Computed values

According to optPBE-vdW, hexagonal Ta2VN3 (P-6m2) has a near-Fermi-level density of states (DOS, window half-width ≈ 0.4 eV) of 0.131 states/eV per atom.
According to r2SCAN+SOC, W_Hf in tetragonal HfNi2ZnAl4 (I4/mmm) (1/4 substitution) has a near-Fermi-level density of states (DOS, window half-width ≈ 0.4 eV) of 0.311 states/eV per atom.